Calculated properties

At the r²SCAN with half a core hole level, an O atom (neighbours Zn at 1.82 Å (which has 3 O), Zn at 1.90 Å (4 O), In at 2.14 Å (5 O)) in a-InGaZnO4 at a low density of 5.53 g/cm³ (non-defective cell, melt-quench realization 2, spectrum broadened by 1 eV, photon energies calibrated using the experimental ZnO peak) (remark: not checked against measurements; a learned potential made the glass) shows a peak cross-section of the O K-edge absorption (1st of 3 peaks) of 1.31 Mb, a peak cross-section of the O K-edge absorption (2nd of 3 peaks) of 0.87 Mb and a peak cross-section of the O K-edge absorption (3rd of 3 peaks) of 0.68 Mb.
According to transition-state theory on HSE06-D3(BJ)//r²SCAN+rVV10, (cyclopentadienyl)tris(dimethylamido)hafnium adsorbed on Si(100)-2×1:H, with a single H on every dimer atom (lateral cell area: 1.18 nm²) (remark: not checked against measurements) has a log10 of the rate constant of molecular desorption in s⁻¹ (150 °C) of 10.6 and a log10 of the rate constant of molecular desorption in s⁻¹ (250 °C) of 12.2.